r2SCAN meta-GGA gives Mg2Cd5Te7 (space group R3m) (+0.75% biaxial strain in the (0001) plane) a hole effective mass (harmonic mean over directions) of 0.292 m_e, an energy difference ΔE with respect to the unstrained lattice of 0.730 meV per atom and a mean in-plane stress σ∥ (positive = tensile) of 0.531 GPa.
SevenNet-l3i5 (machine-learned potential) gives LaAuO3 (space group Pm-3m) a lowest ω_opt(Γ) (< 0 if imaginary) of -193.5 cm-1.